Computed values

DFT-PBEsol run on PbCuAg2 [P-6m2], at 4 gigapascals finished: volume per atom = 17.7 Å³ per atom
DFT-PBE run on Cd2AsI, two-dimensional (2D) nanosheet (remark: doubtful: the gap is so narrow that the bands may be inverted) finished: hole effective mass (harmonic mean over directions) = 0.056 m0